Computed values

When OsIrGeAs₃ [Pm] is calculated with r²SCAN+rVV10, the volume per atom is 16.9 Å³ per atom.